amorphous In50Zn50 oxide
functional: r²SCAN
remark: a learned potential made the glass
static dielectric constant: 15.1

a-Ga24Ge5Sb5Se66
functional: r²SCAN
remark: a learned potential made the glass
static dielectric constant: 13.6